Computed values

Task: estimate the DFT-r2SCAN result for BaP6N12H4 (No. 42).
Answer: effective electron mass in the c direction 0.77 m_e, conduction-band effective mass along b 0.80 m_e and electron effective mass along a 1.1 m_e

Task: estimate the DFT-r2SCAN result for Sr2Ti6O11N2 (No. 8).
Answer: conduction-band effective mass along b 1.2 m_e, electron effective mass along a 2.4 m_e and conduction-band effective mass normal to the (001) plane 14 m_e